* C14 TiCr2 (P63/mmc), (0001) surface, ending in Ti over Cr and, on the other side, ending in 3 Cr over Ti: DFT (r2SCAN) mean surface energy 3.38 J/m², mean tensile surface stress averaged over directions 2.2 N/m
* monoclinic Ni$_{4}$B$_{3}$, (1 1 0) surface, outermost layer B, subsurface B and 2 Ni: DFT (r2SCAN) outer atoms move out from slab middle (B) -0.17 Å
* monoclinic K$_{6}$Ti$_{2}$O$_{7}$ (P2$_{1}$/c, No. 14), (1 0 $\bar{2}$) surface, outermost layer KO, subsurface K, from the bulk band edges: hybrid DFT (HSE06) electron affinity -0.19 eV
* hexagonal Ba$_{4}$Ta$_{2}$O$_{9}$ (P6$_{3}$/m, No. 176), Ta-site Ti: hybrid DFT (HSE06) transition level above valence band (+1/-1) 1.51 eV, transition level below conduction band (+1/-1) 4.08 eV
* weberite-type La$_{3}$NbO$_{7}$ (Pnma, No. 62), (1 0 0) surface, outermost layer half a layer of O, subsurface LaNb, half a layer of O, La$_{4}$O$_{6}$ and 4 O, from the bulk band edges: DFT (r2SCAN) electron affinity 2.17 eV
* Ni3O4 (Fd-3m), (111) surface, ending in half a plane of Ni over Ni and 4 O: DFT (r2SCAN) surface energy 1.49 J/m2
* orthorhombic Zn$_{2}$InPN$_{4}$ (Pmn2$_{1}$, No. 31), (0 1 0) surface, outermost layer Zn$_{2}$N$_{2}$, subsurface N, from the bulk band edges: DFT (r2SCAN) electron affinity 3.62 eV
* monoclinic Nb$_{2}$SiTe$_{4}$ (P2$_{1}$/c, No. 14), Te-site O, Wyck. 4e, frac. coords 0.12 0.73 0.88, defect's lowest-energy growth limit: r2SCAN+rVV10 with HSE06 band edges formation energy with Fermi level in mid gap 2.74 eV
* delafossite YCuO$_{2}$ (R$\bar{3}$m, No. 166), native O interstitial: r2SCAN with HSE06 band edges (remark: further charges may be stable) transition level above valence band (0/-1) 1.96 eV, transition level below conduction band (0/-1) 1.95 eV, transition level above valence band (-1/-2) 2.66 eV, transition level below conduction band (-1/-2) 1.26 eV
* rhombohedral K$_{2}$Sn(NH$_{2}$)$_{6}$ (R$\bar{3}$, No. 148), (10$\bar{1}$1) surface, outermost layer H, subsurface NH$_{2}$: DFT (r2SCAN) outer atoms move out from slab middle (H) 0.12 Å
* HT-clinoenstatite magnesium metasilicate, O-site N, 8f (0.15, 0.47, 0.88), growth conditions giving the lowest defect formation energy: r2SCAN with HSE06 band edges formation energy with Fermi level in mid gap 1.69 eV
* monoclinic aluminum niobate (C2/m, No. 12), native O interstitial: r2SCAN with HSE06 band edges (remark: further charges may be stable) unpaired electrons (charge +2) 0.00, unpaired electrons (charge +1) 1, unpaired electrons (charge 0) 0.00, unpaired electrons (charge -2) 0.00
* tetragonal SrZnPF (P4/nmm, No. 129), Sr-site La, at the allowed chemical potentials that minimize its formation energy: r2SCAN with HSE06 band edges (remark: further charges may be stable) formation energy with Fermi level in mid gap -0.14 eV
* Ni$_{0.25}$Fe$_{0.75}$MoO$_{4}$ (P2/c, No. 13), random solid solution: r2SCAN+U mean nearest neighbour distances (Ni–O) 2.07 Å, mean nearest neighbour distances (Fe–O) 2.11 Å
* monoclinic Li$_{2}$In$_{2}$SiSe$_{6}$ (Cc, No. 9), Si-site Al: hybrid DFT (HSE06) transition level above valence band (+1/-1) 0.68 eV, transition level below conduction band (+1/-1) 1.77 eV
* tetragonal MnTi$_{2}$O$_{4}$ (I4$_{1}$/a, No. 88), (0 0 1) surface, outermost layer 2 O, subsurface 2 Ti, from the bulk band edges: hybrid DFT (HSE06) ionization potential 4.26 eV